Simulation summary

DFT-r2SCAN run on cubic Y2O3, vacant O site complexed with Y-site Al, net charge +2, at the Y lattice position having 6 O atoms 2.25 to 2.33 Å away (remark: such values missed their lab check, which had only other elements) finished: initial-state Y 3d binding-energy shift from the perfect crystal (one atom 4.4 Å from the defect's centre) = 0.42 eV